Within PBE0-D3(BJ)/SMD//B3LYP-D4, the aqueous-phase reaction in which HO2⁻ oxidizes the Ge-Ge bond of the germanium model cluster GeH2(GeH3)-GeH3 (3 additional explicit water molecules, 1 M etchant, single-step oxidation) (remark: this method missed its lab check; the change with temperature is unreliable; ωB97M-V's barriers for Ge and SiGe are far above those from measured etch rates) is found to have a log10(k_Eyring/s⁻¹) per bond at 80 °C with 1 mol/L etchant of -4.8.
Within GGA-PBEsol, YPd2Si2 [I4/mmm] (r2SCAN structure) is found to have a Fermi velocity averaged over the Fermi surface of 6.61 ×10⁵ m/s.
Within HSE06, an N vacancy near the interface of pseudomorphic Al0.5Ga0.5N on GaN(0001) (1.0 Å into the Al0.5Ga0.5N from interface 1, the Ga face, (0001), of GaN against Al0.5Ga0.5N, at a site bonded to 1 Al + 3 Ga) (remark: one site in one model) is found to have an integrated spin density in charge state +2 of 1 μB, a nearest Ga–Ga spacing across the vacancy for q = +2 of 3.51 Å and a largest local magnetic moment by Hirshfeld analysis, on Ga, charge state +2 of 0.15 μB.
Within PBEsol ΔSCF on r2SCAN+rVV10 geometries, a surface Ge atom (bonded to 3 Ge, and to Br of the adsorbate; 0.5 Å below the adsorbate-free surface's top heavy atom) beside reacted HBr (split into Br (on Ge) and H (on Ge)) on p(2×2) asymmetric-dimer reconstruction of clean Ge(100) (surface concentration Γ = 0.78 nm⁻²) (remark: its lab check passed, but had no case like this; a 3p hole stands in for the 3d one; other products may be lower) is found to have a Ge 3d5/2 binding energy (referenced to the vacuum level of the adsorbate-free surface, calibrated to one measured line) of 34.16 eV and a Ge 3d5/2 binding energy shift relative to the substrate peak of 0.34 eV.
Within ωB97X-D3(BJ), gaseous W(NO) (name: nitrosyltungsten) (remark: a ground state's spin is unsure) is found to have a d(W–N) of 1.762 Å.
the gas-phase reaction RuCp2 + HF → RuCpF + CpH was studied in ωB97M(2)//PBE0-D3(BJ) (remark: not checked against measurements), where its heat of reaction at 298 K (ΔH, negative if exothermic) equals 280.4 kJ/mol.
Within r²SCAN, the Σ75 (7-51)[11-2] symmetric tilt grain boundary in fluorite NiSi2 (remark: not checked against measurements; a lower structure may exist; may depend on the cell's size) is found to have a GB energy of 0.94 J/m^2 and an interface excess volume per area of 0.30 Å.
a single H substituting for one O in amorphous Ga–Zn oxide of composition Ga:Zn = 1:1 (Zn–H–Zn bridge in charge state -1, bonds of 1.63 and 1.74 Å, min. H···O separation 2.55 Å) was studied in r²SCAN (remark: a learned potential made the glass; this method's wavenumbers just missed their lab check), where its ω_max of H (harmonic) equals 1666 cm^-1 and its Bader charge of H equals -0.45 e.
a free-standing (010) slab of nonpolar orthorhombic (Pbcn) ZrO2 with 6 cation layers (indices in the a, b, c = 5.0, 5.6, 5.2 Å setting, adsorbate-free) was studied in r2SCAN+rVV10 (remark: not checked against measurements; the Pbcn crystal isn't quite a minimum; the film left that phase as it relaxed, and what it became depends on the search), where its average bond distance in metal layer 1 counting inward from the surface (mean of top and bottom) equals 2.057 Å, its average bond distance in metal layer 2 counting inward from the surface (mean of top and bottom) equals 2.119 Å and its average bond distance in metal layer 3 counting inward from the surface (mean of top and bottom) equals 2.140 Å.
An In atom (bonded to 5 O; to 6 O without the defect; 3.46 Å from the defect) at an O vacancy holding two H (charge +2; as one H on metal and a hydroxyl; the missing O was bonded to 2 In and 1 Ga; nearest metals Ga at 1.8 Å, In at 2.4 Å, Zn at 2.9 Å, In at 3.0 Å and In at 3.7 Å) in amorphous InGaZnO4 (cooled at 270 K/ps) was studied in r²SCAN (remark: not checked against measurements; a learned potential made the glass; without the cell's charged background, about 0.2 eV higher per unit of positive charge; with the core hole its sign may differ), where its initial-state In 1s core-level shift (CLS) from the mean In binding energy in the defect-free film equals 0.30 eV and its ΔEB(In 1s, initial state) with respect to the same site in the defect-free cell equals 0.22 eV.
Within harmonic transition-state theory on r2SCAN+rVV10//rev-vdW-DF2, the reaction cyclo[C(C(C)(CH2))CHCC(C)CHCH]* → CH2C(C)C(CHC)CHCHCC* on Ru(10-11) (remark: the same calculation in rev-vdW-DF2 missed its lab check on barriers) is found to have a log10 of the forward rate constant in s⁻¹ at 200 °C of 7.9, a log10 of the forward rate constant in s⁻¹ at 300 °C of 8.9, a log10 of the forward rate constant in s⁻¹ at 400 °C of 9.5 and a log10 of the reverse rate constant in s⁻¹ at 300 °C of 5.5.
Within r2SCAN+rVV10 on rescaled rev-vdW-DF2 geometries, W substituting for one Al atom at a depth of 5.3 Å in Al-terminated Al3Ta(110) (remark: the same calculation in rev-vdW-DF2 missed its lab check on pure metals) is found to have a substitutional formation energy E_form (W supplied by solid tungsten, Al removed to solid aluminum) of 2.04 eV.
The reaction O-SiMe2(NMe2)* + H → O-SiMe2* + HNMe2 (ligand's removal by a hydrogen atom; following O-H* + SiMe2(NMe2)2 → O-SiMe2(NMe2)* + HNMe2; the grafted Si is bonded to one O of the surface) on hydroxylated α-cristobalite SiO2(101) with 4.9 single silanols per nm² (surface cell area 1.63 nm²) was studied in HSE06-D3(BJ)//r2SCAN+rVV10 with a ωB97M-V cluster correction (remark: not checked against measurements), where its pre-reaction adsorption energy, negative when bound equals 0.00 eV and its reaction energy with both reactants and products at infinite separation equals 0.54 eV.
N(CH3)2 ligand loss from Al(N(CH3)2)I2* to give AlI2* and N(CH3)2* on aluminum-terminated γ-TiAl(110) was studied in rev-vdW-DF2, where its TS Al···N distance (bond cleavage) equals 3.29 Å, its absolute value of the transition-state imaginary frequency, frozen slab equals 75 cm^-1, its total net Bader charge of the adsorbed species in the TS geometry equals -1.49 e and its change in forward activation energy on including zero-point energy equals -0.05 eV.
the decomposition of adsorbed Ru(CH3CH(CH2)CH3)Cl3 to adsorbed Ru(CH3C(CH2)CH3)Cl3 and an adsorbed hydrogen atom on the aluminum-terminated (100) surface of RuAl was studied in harmonic transition-state theory on rev-vdW-DF2 (remark: this method missed its lab check on barriers; the barrier may be too low, as DFT didn't follow the whole path), where its log10 of the forward rate constant in s⁻¹ at 200 °C equals 9.1, its log10 of the forward rate constant in s⁻¹ at 300 °C equals 9.7, its log10 of the forward rate constant in s⁻¹ at 400 °C equals 10.2 and its common logarithm of the rate constant of the back reaction in s⁻¹ per site, at 300 °C and unit coverages equals 9.0.
Within optB88-vdW//rev-vdW-DF2, adsorbed CH3CH2C on Ni/Si-terminated NiSi(111) (remark: the same calculation in rev-vdW-DF2 missed its lab check) is found to have an E_f (vs. CH4(g), H2(g)) of 2.07 eV.
An N atom (bonded to 2 C and Si; accepting an H bond from O) of intact adsorbed SiH3(NiPr2) on hydroxylated monoclinic HfO2(-111) surface (2.3 terminal OH/nm², 2.3 bridging OH/nm²) (surface concentration Γ = 0.76 nm⁻²) was studied in HSE06 ΔSCF on r2SCAN+rVV10 geometries (remark: its lab check passed, but had no case like this), where its N 1s binding energy (referenced to the vacuum level of the adsorbate-free surface, calibrated to one measured line) equals 403.04 eV.
Within harmonic transition-state theory on RPBE//rev-vdW-DF2, the elementary step CHCHCHCHC* + * → CCHCHCHC* + H* on Ir(111) is found to have a log10 of the forward rate constant in s⁻¹ at 200 °C of 9.4, a log10 of the forward rate constant in s⁻¹ at 300 °C of 10.1, a log10 of the forward rate constant in s⁻¹ at 400 °C of 10.7 and a common logarithm of the rate constant of the back reaction in s⁻¹ per site, at 300 °C and unit coverages of 5.7.
Sb on In's site in zinc-blende InAs [F-43m] (charge +2) was studied in r²SCAN (remark: the host's gap nearly or wholly closes in this functional), where its diagonal element of the isotropic on-site force-constant matrix of Sb equals 9.9 eV/Å².
Within RPBE//rev-vdW-DF2, an adlayer of Cp on Mo(110) (1.12 nm² cell) (remark: not checked against measurements; at best metastable in rev-vdW-DF2; a forced packing, past saturation) is found to have an adlayer formation energy per adsorbate at 4.5/nm², with gaseous CH4 and H2 as reference states of 6.63 eV.
Within HSE06, a niobium dopant on a silicon site in zinc-blende Ge0.5Si0.5 is found to have a ZPL (e⁻ capture at q = 0) of 0.60 eV.
A vacant aluminum site in theta-aluminium oxide [C2/m] (charge -2, spin 1/2, on the Al site with 4 O at a mean 1.77 Å, about Cs symmetry, nucleus: Al with 4 O at 1.75 to 1.77 Å, 4.31 Å from the atom with the most spin, mean of 2 alike) was studied in HSE06 (remark: the isotropic part lacks core polarization), where its aluminum-27 A-tensor principal value closest to zero equals 0.33 MHz, its intermediate-magnitude principal component of A(²⁷Al) equals 0.39 MHz and its largest-magnitude principal value of the ²⁷Al hyperfine tensor equals 1.44 MHz.
gaseous PdO2 (name: palladium dioxide) was studied in ωB97X-D3(BJ) (remark: a ground state's spin is unsure), where its Hirshfeld atomic charge of Pd equals 0.70 e, its min. signed Hirshfeld charge on one O atom equals -0.40 e, its most positive Hirshfeld charge on a single O atom equals -0.30 e, its net Hirshfeld spin population at the Pd site equals 1.40, its minimum O atomic spin population (Hirshfeld) equals -0.64 and its maximum Hirshfeld Nα − Nβ on one O atom equals 1.23.
SiH2I2* → SiH2I* + I* on the Si-terminated NbSi2(10-12) surface was studied in harmonic transition-state theory on RPBE//rev-vdW-DF2 (remark: it probably has a faster way to split), where its log10 of the reactive sticking probability at 300 °C equals -2.2.